Task: estimate the DFT-LDA result for perovskite-type BaTiO₃ co-doped on the Ti sublattice with 1 Sc and 1 Nb per 8 formula units (lowest-energy config. found, stress = 0, SG Cm, pseudocubic a ≤ b ≤ c) (remark: not checked against measurements; includes local shifts around the defects).
Answer: mean polar displacement of Ti along a 0.058 Å, mean polar displacement of Ti along b 0.058 Å and mean polar displacement of Ti along c 0.120 Å